{"compound": "SiMe4 adsorbed on α-cristobalite SiO2(101) with 4.9 Si-CH3 per nm²", "system": "0.61 intact molecules per nm²", "method": "r2SCAN+rVV10", "minimum nonbonded H(ads)···H(surf) distance [Å]": 2.23}
{"compound": "indium gallium zinc oxide (InGaZnO4)", "space_group": "No. 10", "system": "In-site W (W_In), cation-ordered model, 6-fold O-coordinated In site, mean neighbour distance 2.19 Å, spin moment 1 μB at charge +2 and 2 μB at charge +1", "method": "DD-r2SCAN + one-dimensional multiphonon theory with HSE06 coupling", "remark": "other routes probably dominate; such values missed their lab check badly, and real capture can be far faster", "electron trapping cross-section at 300 K, direct multiphonon mechanism, trap charge +2 before capture [cm²]": 2.3e-14}
{"compound": "bare Ru(0001)", "system": "reaction Ru(tmm)(CO)3 → C7H5O3Ru* + H* (by C-H scission; Ru(tmm)(CO)3 = tricarbonyl(trimethylenemethane)ruthenium) at a full inhibitor layer of trimethylamine (bound by NMe3 → C3H8N* + ½ H2; 3.2 per nm²), 1.57 nm² cell", "method": "r2SCAN+rVV10", "remark": "not checked against measurements", "transition-state energy relative to the separated reactants [eV]": 0.52, "energy barrier with respect to the adsorbed state [eV]": 1.22, "change in transition-state energy due to the inhibitor (inhibited − uninhibited, most favorable site on each) [eV]": 4.15, "reaction energy from the separated reactants to the adsorbed products [eV]": 0.01}
{"compound": "hydroxyl-covered (0001) face of alpha-Al2O3 with 15.3 bridged OH groups/nm²", "system": "band of the antisymmetric C-H stretch of CH3 bonded to N (the lower in wavenumber of 2 such; 2 modes per cell) at the reacting site after the step O-H* + SiMe2(NMe2)2 → O-SiMe2(NMe2)* + HNMe2, supercell cross-section 1.4 nm²", "method": "PBEsol", "remark": "the product may have lower forms", "average length of the stretching bonds [Å]": 1.109}